DFT results

1. ordered SrHf0.5Zr0.5P2 (P2/m): BLYP atomic volume 24.1 Å3/atom
2. SnCoMg2 (P63/mmc), +2% uniaxial deformation along [11-20]: DFT-PBEsol (remark: without LO-TO splitting) highest Γ-point phonon frequency 287 1/cm
3. SbSO (I4/mmm): SOGGA DOS near EF (about ±0.4 eV) 0.117 states/eV per atom
4. ordered Sr0.5Ca1.5Pt3Cu (R3m): DFT-PBEsol atomic volume 18.0 Å3/atom
5. Ag2MgGeS4 (I-42m): DFT-HSE06 calculated energy band gap 2.00 eV
6. Ga5InSb6 (P31m): DFT-r2SCAN min. optical phonon freq. at Γ (imag. as negative) 39.50 1/cm, average lattice thermal conductivity at 300 K 17.48 W/(m K), κ_lat ⊥ c at 300 K 17.33 W/(m K), lattice thermal conductivity κL along c at 300 K 17.77 W/(m K), κl,avg (300 K, no isotope scattering) 17.70 W/(m K)
7. Ag4PdSr (F-43m): DFT-r2SCAN EPC constant λ 0.434, electron mean free path at 300 K 8.691 nm
8. GeHfO4 (P21/c): WC hole eff. mass (directional harmonic avg.) 1.834 m₀
9. Cu4CaP2 (R-3m): MACE-MPA-0 (machine-learned potential) C44 36.74 GPa, Poisson's ratio νH in the Hill approximation 0.334, polycrystalline longitudinal elastic wave velocity vl 5.106 km/s, isotropic aggregate VS 2.548 km/s, Debye temperature from elastic wave velocities 345.6 K
10. InTaO4 (P21/c): DFT-r2SCAN average distance d_avg from In to the 7 nearest atoms 2.330 Å
11. AlB2-type hafnium diboride: DFT-PBEsol electron mean free path at 300 K 48.56 nm
12. ZnVSrF6 (P312): DFT-PBEsol B0 72 GPa
13. YAlTe2 (Pm): DFT-r2SCAN arithmetic mean of the Voigt and Reuss shear moduli 35.53 GPa, VRH-averaged elastic modulus E 87.20 GPa, Poisson's ratio νH in the Hill approximation 0.227, polycrystalline longitudinal elastic wave velocity vl 4.190 km/s, isotropic aggregate VS 2.490 km/s, Debye temperature from elastic wave velocities 274.0 K
14. Ba2Ga2O5 (C2/m): DFT-PBEsol (remark: doubtful) hole eff. mass (directional harmonic avg.) 1.273 m₀
15. AlCuMg (Imma), pressurized to 20 GPa: DFT-r2SCAN maximum first-shell Al–neighbour separation r_max 2.466 Å, volumetric strain -14.56 %
16. Ni2YGeP (I4mm): DFT-HSE06 B0 144 GPa
17. dolomite-type MgSrC2O6, (0001) plane strained biaxially by -2%: DFT-r2SCAN εs 8.5
18. Nb3C2 (P4/mbm): DFT-PBEsol (remark: without LO-TO splitting) highest Γ-point phonon frequency 548 1/cm
19. ordered LiIn0.5Al0.5Se0.5S1.5 (P1): DFT-HSE06 calculated lowest direct band-gap energy E_dir 3.769 eV
20. RhNiSi2 (P4mm): PBEsol+SOC DOS near EF (about ±0.2 eV) 0.344 states/eV per atom
21. MoWTaAs3 (R3): DFT-r2SCAN (remark: without LO-TO splitting) highest Γ-point phonon frequency 272 1/cm
22. Sn3Se4 (Pbam): DFT-PBEsol (remark: without LO-TO splitting) highest Γ-point phonon frequency 199 1/cm
23. MgHfSiO5 (Cc): TASK electron effective mass m* 1.14 m₀
24. KScTe2 (P-3m1): DFT-PBEsol min. optical phonon freq. at Γ (imag. as negative) 88.43 1/cm
25. WTa2HfO10 (P4mm): PBEsol+U calculated energy band gap 1.69 eV
26. Zn2HgSbI3 (Pm): DFT-r2SCAN calculated lowest direct band-gap energy E_dir 0.775 eV
27. ordered PbGe0.5Sn0.5 (Pmm2), pressurized to 4.5 GPa: DFT-r2SCAN lattice parameter along the a axis 4.429 Å, cell parameter along the b axis 4.477 Å, unit-cell edge length c 12.94 Å, ρ 7.841 g/cm^3, mean NN distance 2.700 Å, smallest first-neighbour distance of tin 2.639 Å
28. ordered Hf0.5Zr0.5O2 (I-4m2), (001) plane strained biaxially by -1.5%: PET-MAD-S 1.6 (machine-learned potential) atomic volume 14.1 Å3/atom
29. Mo3VN4 (P-6m2): DFT-HSE06 (remark: doubtful: it includes the strain energy of another functional's geometry) E_f -0.61 eV per atom
30. Sr2CaSe3 (P-3m1): SOGGA E_f -2.00 eV per atom
31. RuIr2Ba (R3m), at the lattice parameters of BaIr2Ni: DFT-r2SCAN min. optical phonon freq. at Γ (imag. as negative) 53.49 1/cm
32. Au2IrMg3 (P4/mmm): DFT-HSE06 B0 104 GPa